[r²SCAN+rVV10] CuSb (P63/mmc): mean linear thermal expansion coefficient at room temperature within the full quasi-harmonic approximation (r2SCAN) = 17.6 ×10⁻⁶ K⁻¹, degree of cancellation of the positive thermal expansivity contribution by negative-γ phonon modes at room temperature (r2SCAN with dispersion correction) = 0.00 %